Calculated properties

intermetallic TaAlSn (Imma) / PET-OMat-S (machine-learned potential) / volume: 23.1 Å³ per atom